DFT results

## Ca-Al-Sn compound Ca$_{3}$Al$_{4}$Sn$_{2}$ (space group No. 157)
OFR2 results
density of states within about 0.4 eV of the Fermi level: 0.329 states/eV per atom

## MgHf2C (space group R-3m)
rev-vdW-DF2 results
density of states within about 0.4 eV of the Fermi level: 0.418 states/eV per atom